Calculated properties

crystal	symmetry	theory	calculated E_gap with SO coupling [eV]
PdPt3In2Te6	P-3m1, trigonal	HSE06	0.00
RbP15	P-1, triclinic	HSE06	2.01
Ti2Mn2RuIrSi2	P-4m2, tetragonal	r2SCAN	0.00
NbCrPt6	P4/mmm, tetragonal	r2SCAN	0.00
BaPdAuGa2	P4/nmm, tetragonal	r2SCAN	0.00
Hf2CrB6	P6/mmm, hexagonal	r2SCAN	0.00
Sr2Pd3Bi	R-3m	r2SCAN	0.00
Fe6Ni2Pt	C2/m, monoclinic	r2SCAN	0.00